First-principles data

[HSE06 ΔSCF on r²SCAN+rVV10 geometries] monoclinic HfO₂(1̄11) fluorinated to 18.3 F atoms/nm², surface Hf atom (bonded to 5 F and 2 O, and to N of the adsorbate; 1.1 Å below the adsorbate-free surface's top heavy atom) beside intact adsorbed Zr(NMe2)4, coverage 0.76 per nm² (remark: its lab check passed, but had no case like this; the surface is metastable, as it has a lower form; its calibration, in a metal, may not carry over; a bond of the surface opens; less sure for a transition metal in a compound): binding energy E_b of the hafnium 4f7/2 level with respect to the vacuum level of the surface without adsorbates (calibrated to one measured line) = 25.26 eV